DFT (r2SCAN) gives Fe7Al4Ge6 (space group Im-3m) a L* of 79, an a* of -3, a color parameter b* of 4 and a C*ab of 5.